Computed values

Calculations on the reaction SiSiSi* → Si2* + Si* on Rh(211) with harmonic transition-state theory on rev-vdW-DF2 (remark: this method missed its lab check on barriers; an adsorbate's atoms are at most weakly bonded to each other; the barrier may be too low, as DFT didn't follow the whole path) yield a log10 of the forward rate constant in s⁻¹ (200 °C) of 7.5, a log10 of the forward rate constant in s⁻¹ (300 °C) of 8.4, a log10 of the forward rate constant in s⁻¹ (400 °C) of 9.1 and a log10 of the backward rate constant in s⁻¹ (300 °C, per site at unit coverages) of 6.1.
With harmonic transition-state theory on r2SCAN+rVV10//rev-vdW-DF2, we obtain for the reaction Ti(HCl)(NH)Cl2* → Ti(NH)Cl2* + HCl* on N/Ti-terminated TiN(100) (remark: the same calculation in rev-vdW-DF2 missed its lab check on barriers; freeing the products takes more than this barrier; a reactant or product has no intact minimum) a log10 of the forward rate constant in s⁻¹ (200 °C) of 11.3, a log10 of the forward rate constant in s⁻¹ (300 °C) of 11.6 and a log10 of the forward rate constant in s⁻¹ (400 °C) of 11.8.
With harmonic transition-state theory on rev-vdW-DF2, we obtain for the reaction Al(N(CH3)2)* + H* → Al* + HN(CH3)2* on Al-terminated θ-CuAl2(001) (remark: this method missed its lab check on barriers; the saddle is only one stage's, and another may be higher; DFT didn't follow the whole path) a log10 of the forward rate constant in s⁻¹ (200 °C, per site at unit coverages) of 0.6, a log10 of the forward rate constant in s⁻¹ (300 °C, per site at unit coverages) of 3.0, a log10 of the forward rate constant in s⁻¹ (400 °C, per site at unit coverages) of 4.7 and a log10 of the backward rate constant in s⁻¹ (300 °C, per site at unit coverages) of 3.0.
Calculations on the reaction Ru(CH2CHCH2)2(cod)* → Ru(CH2CHCH2)(CH2CCH2)(cod)* + H* on Ru(0001) (cod: 1,5-cyclooctadiene) with harmonic transition-state theory on RPBE//rev-vdW-DF2 (remark: it probably has a faster way to split; the reactant is unbound in this method, so this means little) yield a log10 of the forward rate constant in s⁻¹ (200 °C) of 3.8, a log10 of the forward rate constant in s⁻¹ (300 °C) of 5.4 and a log10 of the forward rate constant in s⁻¹ (400 °C) of 6.5.